DFT results

We ran GGA-PBEsol on trigonal Ca2TeF2 (space group P-3m1) and found that its electron band mass is 0.53 mₑ.